| compound | space group | theory | average electron effective mass [m0] |
|---|---|---|---|
| Na₂Ge₄O₉ | Pca2₁, orthorhombic | WC | 0.37 |